Computed values

[DD-RSH-CAM with spin-orbit coupling] LiAgI2 (space group No. 122): calculated Eg = 4.76 eV
[HSE06] Sr2PdTiO6 (space group P-62c): calculated Eg = 3.41 eV
[r2SCAN] Y2BeN2S (space group No. 166): calculated Eg = 2.98 eV
[HSE06] Sr2PdO3 (space group No. 71): calculated Eg = 2.07 eV
[HSE06] K2GeBr2Cl2 (space group No. 55): calculated Eg = 3.42 eV
[G0W0 with spin-orbit coupling] CsRbAu2 (space group R-3m): calculated Eg = 3.82 eV
[r2SCAN+rVV10] CrO(OH) (space group R3m): calculated Eg = 2.85 eV [expt.: CrO(OH) (phase not stated): optical gap 3.0 eV (n-type inner layer of passive film on Cr, pH 8.5 buffer, photocurrent spectroscopy)]
[r2SCAN+rVV10] Rb2CuIrF6 (space group No. 225): calculated Eg = 1.09 eV
[HSE06] CsAlH4 (space group No. 141): calculated Eg = 5.40 eV
[HSE06] LiSbO3 (space group No. 161): calculated Eg = 3.88 eV
[DD-r2SCANH with spin-orbit coupling] SrTeO3 (space group No. 161): calculated Eg = 4.76 eV
[HSE06] Li2MgH4 (space group No. 227): calculated Eg = 4.94 eV
[DD-r2SCANH with spin-orbit coupling] SrLuReH6 (space group No. 216): calculated Eg = 3.40 eV
[HSE06] Pb3V2O8 (space group C2/c): calculated Eg = 3.99 eV
[HSE06] Na3ScF6 (space group No. 14): calculated Eg = 9.42 eV
[PBE] Mn2IrPt (space group No. 123): calculated Eg = 0.00 eV